Simulation summary

[SevenNet-l3i5 (machine-learned potential)] ScInS2 in R3m: elastic constant C44 = 9.36 GPa, Poisson's ratio (Hill average) = 0.327, longitudinal speed of sound in a polycrystal = 4.068 km/s, transverse speed of sound in a polycrystal = 2.064 km/s, elastic Debye temperature = 243.4 K
[PBE0] orthorhombic Na2InGaTe4 in Pmm2: computed band gap = 1.91 eV
[HSE06] rhombohedral CdHg3Se2Te2 in R3m, at 2 gigapascals: computed band gap = 0.00 eV
[HSE06] trigonal Ta4W5 in P-3m1 (remark: without LO-TO splitting): highest zone-center phonon frequency = 201 cm-1
[RPA@r2SCAN] hexagonal WMoN2 in P-6m2: formation energy = -0.22 eV/atom
[B1WC] La4SiGeBr4 in P2/m, +3.6% shear strain between [100] and [010]: computed band gap = 0.87 eV
[r²SCAN] tetragonal Cs2CdF4 in I4/mmm: formation energy = -2.79 eV/atom
[r2SCAN+D3(BJ)] orthorhombic MoNbS4 in Pmmn: volume = 18.7 Å³/atom